Computed values

Task: estimate the r2SCAN molecular dynamics result for the recoil ejection of F from the surface of Si(100)-(2×1), with one H on each dimer atom, then modified (H replaced by F: 1.7 per nm²) (kick along the outward normal to the F atom, which has 1 F-Si bond to the surface and is outermost, 1.18 nm² cell at 0 K, one trajectory after a recoil of 6.778 eV).
Answer: potential energy gain after 6.78 fs 1.53 eV, potential energy gain after 14.87 fs 3.17 eV, potential energy gain after 23.87 fs 4.25 eV, potential energy gain after 35.87 fs 5.09 eV and potential energy gain after 49.37 fs 5.54 eV